Calculated properties

Pd7Ni [Fm-3m] (spins ferromagnetic) was studied in mBEEF (remark: doubtful), where its magnetization M equals 0.5 Bohr magnetons per atom. Au2LaSbAs [P4/nmm] was studied in PET-OMat-S (machine-learned potential), where its volume equals 24 Å³/atom. HgCd3SeS3 [P1] was studied in MACE-MPA-0 (machine-learned potential), where its Hill shear modulus equals 13.66 GPa, its E_VRH equals 37.36 GPa, its Γ-point frequency of the computational cell's topmost phonon branch equals 263.1 1/cm, its energy relative to the Amm2 ordering equals 1.521 meV per atom, its isotropic Poisson ratio (VRH) equals 0.368 and its longitudinal acoustic velocity (polycrystalline average) equals 3.480 km/s. Ba2SrSb2 [P-3m1] was studied in PBEsol, where its elastic tensor component C33 equals 46.00 GPa, its elastic tensor component C44 equals 14.98 GPa, its isotropic Poisson ratio (VRH) equals 0.312, its longitudinal acoustic velocity (polycrystalline average) equals 3.057 km/s, its aggregate shear-wave velocity VS equals 1.597 km/s and its θD from elastic constants equals 154.2 K.